{"compound": "α-germanium monoselenide", "system": "Te_Se", "method": "r²SCAN+rVV10", "Bader charge of the Te atom in charge state 0 [e]": -0.39}